Calculated properties

formula  system  functional  remark  reaction energy with each species adsorbed separately [eV]
elementary step AlH(CH3)2* → AlH(CH3)* + CH3* over the Al termination of RuAl(100) covered by an additional 14.9 Al atoms per nm²  1.07 nm² cell  optB88-vdW//rev-vdW-DF2  this method puts whole depositions too far uphill; the layer is metastable  -0.03
surface reaction Ni(PF3)2(a) → Ni(PF3)(a) + PF3(a) on NiSi(010) terminated by both Ni and Si atoms (cell with b < a < c)  -  RPBE//rev-vdW-DF2  this method puts whole depositions too far uphill  -0.69